{"formula": "Li2Ba2PuO6", "sg": "R-3m", "xc": "DFT-r2SCAN", "computed minimum direct band gap [eV]": 0.89, "computed band gap with SOC [eV]": 1.21}
{"formula": "La₃BiO₇", "sg": "Cmcm, #63", "xc": "GW (G₀W₀@r2SCAN)", "computed minimum direct band gap [eV]": 3.36, "Z_VBM": 0.75, "Z factor at the conduction band edge": 0.79, "computed band gap with SOC [eV]": 3.09, "computed Eg^dir (with SOC) [eV]": 3.37}
{"formula": "PaOCl", "sg": "R-3m", "xc": "DFT-HSE06", "computed minimum direct band gap [eV]": 1.21}
{"formula": "GeSi₂S₆", "sg": "C2/c, #15", "xc": "DFT-HSE06", "computed minimum direct band gap [eV]": 2.77, "computed band gap with SOC [eV]": 2.77}
{"formula": "FrLiS", "sg": "P4/nmm, #129", "xc": "DFT-HSE06", "computed minimum direct band gap [eV]": 3.26, "computed band gap with SOC [eV]": 3.16, "computed Eg^dir (with SOC) [eV]": 3.16}
{"formula": "Nd₂OSeF₂", "sg": "P6₃/m, #176", "xc": "DFT-HSE06", "remark": "4f levels left out", "computed minimum direct band gap [eV]": 3.67}
{"formula": "AlGeS", "sg": "R3̄m, #166", "xc": "DFT-HSE06", "computed minimum direct band gap [eV]": 1.08, "computed band gap with SOC [eV]": 0.79}
{"formula": "PbNiMo2O8", "sg": "P-3m1", "xc": "DFT-HSE06", "computed minimum direct band gap [eV]": 4.52, "computed band gap with SOC [eV]": 4.07}
{"formula": "Sr₂LaPaO₆", "sg": "P2₁/c, #14", "xc": "DFT-HSE06", "computed minimum direct band gap [eV]": 5.56, "computed band gap with SOC [eV]": 5.06, "computed Eg^dir (with SOC) [eV]": 5.20}
{"formula": "kotoite-type cadmium orthoborate", "xc": "DFT-HSE06", "computed minimum direct band gap [eV]": 3.23, "computed band gap with SOC [eV]": 3.23}
{"formula": "Rb₂AgCu₂F₇", "sg": "I4/mmm, #139", "xc": "r2SCAN+U", "computed minimum direct band gap [eV]": 1.95}
{"formula": "A-site-ordered perovskite SmCu₃Fe₄O₁₂", "xc": "DFT-HSE06", "remark": "4f levels left out", "computed minimum direct band gap [eV]": 2.09}
{"formula": "SrZr(AsO₄)₂", "sg": "P3̄m1, #164", "xc": "DFT-HSE06", "computed minimum direct band gap [eV]": 5.45, "computed band gap with SOC [eV]": 5.35}
{"formula": "Bi₂O₂(C₄O₄)", "sg": "C2/m, #12", "xc": "DFT-HSE06", "computed minimum direct band gap [eV]": 3.76, "computed band gap with SOC [eV]": 3.35, "computed Eg^dir (with SOC) [eV]": 3.65}
{"formula": "cadmium hexacyanoruthenate(II)", "sg": "P3̄1m, #162", "xc": "DFT-HSE06", "computed minimum direct band gap [eV]": 4.04, "computed band gap with SOC [eV]": 3.98}
{"formula": "TeSe₂", "sg": "R3̄m, #166", "xc": "DFT-HSE06", "computed minimum direct band gap [eV]": 0.38, "computed band gap with SOC [eV]": 0.20, "computed Eg^dir (with SOC) [eV]": 0.20}